| formula | space group | case | method | remark | result |
|---|---|---|---|---|---|
| Ta5TiFe2 | P-4m2 | - | HSE | - | formation enthalpy 0.33 eV atom⁻¹ |
| Co7Ge3Si | P3m1 | - | r²SCAN+rVV10 | doubtful: the run may have ended in a false, metastable or unconverged electronic or spin state | density of states N(E) averaged over approximately E_F ± 0.4 eV 0.784 states/eV per atom; degree of spin polarisation around E_F -43.66 % |
| CsPS3 | Immm | - | MS1 | - | formation enthalpy -0.81 eV atom⁻¹ |
| zirconium iron nitride (Zr3FeN) | Cmcm | - | GGA-PBEsol | - | lattice constant a 3.243 Å; lattice constant b 11.11 Å; length of lattice vector c 8.653 Å |
| Zr2MoGe6 | C222 | neutral Mo vacancy, 36-atom cell, from the pure elements | DFT-LDA | doubtful: it includes the strain energy of another functional's geometry | energy of formation 2.48 eV |
| TiVC | I41md | - | PET-OMat-S (machine-learned potential) | - | Hill-averaged shear modulus G_H 78.08 GPa; E_VRH 201.4 GPa; elastic constant C11 298.4 GPa; elastic constant C12 85.04 GPa; elastic constant C13 136.8 GPa; elastic constant C33 165.0 GPa |
| AlGaTe2 | Cm | - | r²SCAN+D3(BJ) | - | density 4.733 g/cm³; ⟨d_NN⟩ 2.558 Å; lattice constant a 7.085 Å; lattice constant b 12.27 Å; length of lattice vector c 8.841 Å; angle between the a and c axes of the conventional cell 105.5 deg |
| In4Al2AsSb5 | C2 | - | MACE-MPA-0 (machine-learned potential) | - | Hill-averaged shear modulus G_H 19.63 GPa; E_VRH 51.39 GPa; highest phonon frequency at q = 0 for the cell used in the calculation 302.1 cm^-1; Poisson's ratio ν_H in the Hill approximation 0.309; Vickers hardness (empirical model) 2.964 GPa; longitudinal sound speed in the polycrystalline material 3.737 km s⁻¹ |